[HSE06] TlUO3F (P21/m): theoretical band gap = 3.6 eV
[r²SCAN+rVV10] Bi3Tm5 (Pnma, #62): states at the Fermi level per eV per atom of its element (Tm 5d) = 0.89, states at the Fermi level per eV per atom of its element (Bi 6s) = 0.007, states at the Fermi level per eV per atom of its element (Bi 6p) = 0.086
[r²SCAN] Ag4Au3Pt (C2/m, #12): states at Fermi level with spin-orbit coupling = 0.32 per eV per atom
[r²SCAN] GeNi2PY (I4mm, #107): field gradient Vzz (Ge) = 8.36 ×10²¹ V/m², field gradient's asymmetry (Ge) = 0.00, quadrupole coupling size (Ge) = 39.6 MHz, highest NQR line (Ge) = 6.61 MHz, field gradient Vzz (P) = 4.31 ×10²¹ V/m², field gradient's asymmetry (P) = 0.00